Computed values

compound & symmetry & case & method & remark & vacuum work function [eV] \\
\hline
(001) V$_2$Mo$_{13}$ surface & P-1 & 12.7 Å film & GGA-PBEsol & - & 3.86 \\
(110) Hf$_2$ZrCo$_3$ surface & P4/mmm & 8.8 Å film & GGA-PBEsol & - & 3.96 \\
NbSnS$_2$Se$_2$ & C2/m & atomically thin sheet, 1 layer & HSE06+D3(BJ) & - & 5.54 \\
WReS$_3$Se & Cm & atomically thin sheet, 1 layer & rVV10 & doubtful & 4.25 \\
(100) Pd$_2$SnP surface & Pnma & 13.8 Å film & optB86b-vdW & - & 4.47 \\
(10-10) NiWP$_2$ surface & P6$_3$/mmc & 5.7 Å film & DFT-LDA & - & 5.03 \\
HfZr$_2$STe$_5$ & Cm & atomically thin sheet, 1 layer & r²SCAN+D3(BJ) & - & 4.94 \\
PdS (palladium monosulfide) & P6$_3$/mmc & (11-20) face, 5.4 Å film & GGA-PBEsol & - & 5.22 \\
MoIr & - & (110) slab, about 10 Å thick ({100} on the underlying cubic axes), with Co for the outermost Ir & vdW-DF-cx & - & 4.36 \\
ScHfTe$_4$ & P2/m & atomically thin sheet, 2 layers & r²SCAN+D3(BJ) & - & 5.63 \\
VSn$_2$S$_6$ & R-3 & atomically thin sheet, 1 layer & r²SCAN & doubtful & 6.29 \\
GaAl$_3$N$_3$Sb & - & atomically thin sheet & HISS & doubtful & 4.72 \\
Ca2CuFeO3Se & P4/nmm & (100) surface, 3.8 Å film & GGA-PBEsol & - & 4.10 \\
(001) LaRhIn$_2$ surface & Cmcm & 15.8 Å film & r²SCAN & - & 4.03 \\
(100) HfCoSi surface & I4/mmm & 9.2 Å film & GGA-PBEsol & - & 4.26 \\
(010) WSi$_2$C$_3$ surface & Imm2 & 19.1 Å film & r²SCAN+SOC & - & 5.33 \\
(100) Mg$_4$LaIr$_2$ surface & P4$_2$/mnm & 4.2 Å film & GGA-PBEsol & - & 3.48 \\
(010) Ni$_3$Cu surface & C2/m & 4.9 Å film & HISS & doubtful & 4.27 \\
(100) CaZn$_3$Al surface & I4mm & 6.2 Å film & r²SCAN+D3(BJ) & - & 3.73 \\
(001) PtCu$_5$ surface & P2/m & 18.7 Å film & r²SCAN & - & 4.86 \\
(100) BaAu$_3$Ge surface & I4mm & 7.1 Å film & r²SCAN & - & 3.50 \\
(110) La$_3$NTeSe surface & P2$_1$/m & 7.6 Å film & GGA-PBEsol & - & 2.67 \\
Co$_2$N (dicobalt nitride) & Pnnm & (100) face, 10.6 Å film & r²SCAN & - & 4.51 \\
(11-20) Mg$_2$LaAu$_4$Zn surface & R-3m & 6.8 Å film & r²SCAN & - & 3.89 \\
Ca2Ag & - & (10-10) film, about 7 Å thick, with La for the outermost Ca & optB86b-vdW & - & 3.01 \\
(001) BaPdZn$_2$ surface & Cmcm & 3.8 Å film & HSE & - & 3.37 \\
(010) Pd$_2$NiTe$_2$ surface & Ibam & 11.3 Å film & GGA-PBEsol & - & 4.49 \\
(100) MgFe$_4$Sn$_6$ surface & I-42m & 9.8 Å film & r²SCAN+rVV10 & - & 4.36 \\
Sc2NiAl & P4/mmm & (110) surface, 11.3 Å film & DFT-LDA & - & 3.94 \\
(0001) Pt$_4$B surface & R-3m & 5.3 Å film & r²SCAN & - & 5.43 \\
(100) LaPd$_7$As$_2$ surface & I4/mmm & 8.3 Å film & r²SCAN & - & 4.07 \\
(001) Tl$_2$HgSiTe$_4$ surface & I-42m & 10.5 Å film & GGA-PBEsol & doubtful & 4.97 \\